DFT results

HSE06 hybrid DFT predicts that Pd on Si's site in diamond cubic Si (space group Fd-3m) (charge +1, spin 1/2, about C3v symmetry, nucleus: Pd with 4 Si at 2.38 to 2.40 Å, part of the defect, 2.4 Å from the atom with the most spin) (remark: transition-metal guests' couplings missed their lab check; the orbital term is left out, and may be large) has an isotropic ¹⁰⁵Pd hyperfine coupling a of -2.29 MHz and an axial term (A∥ − a)/2 of the hyperfine interaction with the palladium-105 nucleus of -24.3 MHz.